{"formula": "aqueous HF + H3PO4 etch step that breaks the Si-O bond of the SiO2 model cluster Si(OH)F2-OSiH3", "case": "with 3 extra water molecules treated explicitly, 1 mol L⁻¹ preassembled etchant, via an associative pathway", "xc": "r²SCAN-D4/SMD//B3LYP-D4", "remark": "this method missed its lab check; in ωB97M-V/SMD it lies below a neighboring minimum, so is no barrier from that side", "G(TS2) − G(separated reactants) for H transfer at 25 °C [kJ/mol]": 29.5, "G_rel of the 3rd TS (Si-O bond-breaking step, T = 25 °C, zero at isolated reactants) [kJ/mol]": 32.2}
{"formula": "splitting of the Si–Br bond in Si(SiH3)3–Br (a cluster mimicking Si after halogen-based etching) on reaction with HF under aqueous conditions", "case": "1 further explicit water, etchant at 1 mol/L, associative path", "xc": "DLPNO-CCSD(T)/CBS//B3LYP-D4 plus ωB97M-V/SMD solvation", "remark": "this method missed its lab check; no saddle was found, so a constrained structure stands in for it", "G_rel(TS2) at 25 °C (Si–Br bond rupture, isolated reactants = 0) [kJ/mol]": 95.6}
{"formula": "H2PO4⁻-assisted hydrolysis of the Si–N bond in Si(OH)3-N(SiH3)2 (a silicon nitride cluster model) in aqueous solution", "case": "extra explicit waters: 3, etchant: 1 M, mechanism: associative", "xc": "ωB97M-V/SMD//B3LYP-D4", "remark": "this method missed its lab check; in ωB97M-V/SMD it lies below a neighboring minimum, so is no barrier from that side", "ΔG_TS2 (Si-N breaking + H transfer, T = 25 °C, relative to the free reactants) [kJ/mol]": 61.4}
{"formula": "aqueous Ge–H oxidation of Ge, modeled by the cluster Ge(GeH3)F2-H, with HO2⁻ as the oxidizing agent", "case": "multistep oxidation in 1 M etchant with 3 extra explicit solvent waters", "xc": "ωB97M-V/SMD//B3LYP-D4", "remark": "this method missed its lab check; probably too high, as this functional overestimates saddles with a long O-O bond", "ΔG(TS2) vs. separated reactants (O–H formation, Ge–H and O–O scission, H transfer, 25 °C) [kJ/mol]": 85.8}
{"formula": "oxidation by aqueous HO2⁻ of the Ge–Ge bond in germanium modeled as a GeF3–GeH3 cluster", "case": "multistep oxidation in 1 M etchant with 3 extra explicit solvent waters", "xc": "LC-ωPBE-D3(BJ)/SMD//B3LYP-D4", "remark": "this method missed its lab check; in ωB97M-V/SMD it lies below a neighboring minimum, so is no barrier from that side", "free energy of the second transition state (formation of the Ge–O bond) relative to the isolated reactants at 25 °C [kJ/mol]": -23.3, "relative Gibbs energy of TS4 (2 H transfers, 25 °C, separated reactants taken as zero) [kJ/mol]": 6.1}
{"formula": "aqueous cleavage of the B-O bond of B(OH)2-OSi(OH)3 (a cluster model of borosilicate glass) by acetic acid", "case": "extra explicit waters: 3, etchant: 1 M, mechanism: associative", "xc": "LC-ωPBE-D3(BJ)/SMD//B3LYP-D4", "remark": "this method missed its lab check; in ωB97M-V/SMD it lies below a neighboring minimum, so is no barrier from that side", "G(TS2) − G(separated reactants) for H transfer at 25 °C [kJ/mol]": 49.5}
{"formula": "aqueous Ge-Si oxidation by CH3CO3H (SiGe cluster model: Ge(SiH3)F2-SiH3)", "case": "multistep oxidation in 1 M etchant with 3 extra explicit solvent waters", "xc": "r²SCAN-D4/SMD//B3LYP-D4", "remark": "this method missed its lab check; no saddle was found, so a constrained structure stands in for it", "G_rel(TS2) at 25 °C (Ge–Si bond rupture, isolated reactants = 0) [kJ/mol]": 61.3}
{"formula": "the aqueous cleavage of the Si-O bond of Si(OH)3-OSi(OSiH3)3 (a cluster model of SiO2) by HF", "case": "3 further explicit waters, etchant at 1 mol/L, associative path", "xc": "ωB97M-V/C-PCM//B3LYP-D4", "remark": "this method missed its lab check; in ωB97M-V/SMD it lies below a neighboring minimum, so is no barrier from that side", "G(TS2) − G(separated reactants) for H transfer at 25 °C [kJ/mol]": 28.8}
{"formula": "the aqueous cleavage of the Si-O bond of Si(OSiH3)2F-OSiH3 (a cluster model of SiO2) by H3PO4", "case": "3 further explicit waters, etchant at 1 mol/L, associative path", "xc": "PBE0-D3(BJ)/SMD//B3LYP-D4", "remark": "this method missed its lab check; in ωB97M-V/SMD it lies below a neighboring minimum, so is no barrier from that side", "G(TS2) − G(separated reactants) for H transfer at 25 °C [kJ/mol]": 52.7, "G_rel of the 3rd TS (Si-O bond-breaking step, T = 25 °C, zero at isolated reactants) [kJ/mol]": 57.8}
{"formula": "the aqueous cleavage of the Si-N bond of Si(NHSiH3)(NH2)2-NH2 (a cluster model of silicon nitride) by water (helped by H3PO4)", "case": "3 further explicit waters, etchant at 1 mol/L, associative path", "xc": "ωB97M-V/C-PCM//B3LYP-D4", "remark": "this method missed its lab check; in ωB97M-V/SMD it lies below a neighboring minimum, so is no barrier from that side", "TS2 free energy vs. free reactants (2 H transfers, 25 °C) [kJ/mol]": -11.6}
{"formula": "the aqueous cleavage of the Si-O bond of Si(OSiH3)2(CH3)-OSiH3 (a cluster model of a low-k organosilicate) by water (helped by NH4⁺)", "case": "3 further explicit waters, etchant at 1 mol/L, associative path", "xc": "ωB97M-V/C-PCM//B3LYP-D4", "remark": "this method missed its lab check; in ωB97M-V/SMD it lies below a neighboring minimum, so is no barrier from that side", "ΔG_TS2 (Si-O breaking + H transfer, T = 25 °C, relative to the free reactants) [kJ/mol]": 118.6}
{"formula": "aqueous-phase scission of the silicon–oxygen bond in Si(OSiH3)2(OCH3)-OSiH3 (a molecular model for SiO2) by HF", "case": "extra explicit waters: 3, etchant: 1 M, mechanism: associative", "xc": "LC-ωPBE-D3(BJ)/SMD//B3LYP-D4", "remark": "this method missed its lab check; in ωB97M-V/SMD it lies below a neighboring minimum, so is no barrier from that side", "G(TS2) − G(separated reactants) for H transfer at 25 °C [kJ/mol]": 49.2, "G_rel of the 3rd TS (Si-O bond-breaking step, T = 25 °C, zero at isolated reactants) [kJ/mol]": 50.7}